Computed values

1. CoMn7 (space group Fm-3m, cubic): DFT (LDA) (remark: not the ground state; doubtful: it includes the strain energy of another functional's geometry) ΔHf 0.0 eV atom⁻¹
2. Na2MgZrSeS3 (space group C2/m, monoclinic), C2/m order with 44% unlike pairs: DFT-r2SCAN ΔHf -1.7 eV atom⁻¹
3. SrCaY4O8 (space group F-43m, cubic): DFT-r2SCAN ΔHf -3.7 eV atom⁻¹
4. K2Hf2O5 (space group C2/m, monoclinic): MACE-MPA-0 (machine-learned potential) ΔHf -3.0 eV atom⁻¹
5. ScTi2BiO6 (space group I4mm, tetragonal): MS-B86bl (remark: doubtful: it includes the strain energy of another functional's geometry) ΔHf -2.4 eV atom⁻¹
6. MgSiS3 (space group C2/c, monoclinic): SevenNet-l3i5 (machine-learned potential) ΔHf -0.9 eV atom⁻¹
7. PbHg4S2Se3 (space group Imm2, orthorhombic): DFT-PBEsol ΔHf -0.2 eV atom⁻¹
8. Co6GaAl5 (space group Cmmm): AM05 (remark: doubtful: it includes the strain energy of another functional's geometry) ΔHf -0.6 eV atom⁻¹
9. In2GaSe2S (space group P3m1): SevenNet-l3i5+D3(BJ) (machine-learned potential) ΔHf -0.5 eV atom⁻¹
10. Zr2MoTe6 (space group C2/m, monoclinic): mBEEF (remark: doubtful: it includes the strain energy of another functional's geometry) ΔHf -0.6 eV atom⁻¹
11. Pb3BiO6 (space group R-3, rhombohedral): SevenNet-l3i5 (machine-learned potential) ΔHf -1.0 eV atom⁻¹
12. RhSeSO8 (space group Cm, monoclinic): rev-vdW-DF2 ΔHf -0.8 eV atom⁻¹
13. Pb5Se3Te2 (space group R-3m): DFT-r2SCAN ΔHf -0.6 eV atom⁻¹
14. CdZn3S3Te (space group R3m, rhombohedral): DFT-r2SCAN ΔHf -0.8 eV atom⁻¹
15. Ga4Te2SeS (space group R3m, rhombohedral): r2SCAN+D3(BJ) ΔHf -0.5 eV atom⁻¹
16. RbKZnTe (space group F-43m, cubic): DFT-HSE06 ΔHf -0.6 eV atom⁻¹